Simulation summary

YPa3N4 (P4/nmm) was studied in DFT (r2SCAN), where its volume equals 15 Å³ per atom. Mg2InSb2 (P-3m1) was studied in DFT (r2SCAN), where its volume equals 28 Å³ per atom. CsMn2NbWSi8O24 (P2) was studied in DFT (r2SCAN), where its volume equals 14 Å³ per atom. Within DFT (r2SCAN), Th2Tc3CoSi4 (Ccce) is found to have a volume of 17 Å³ per atom.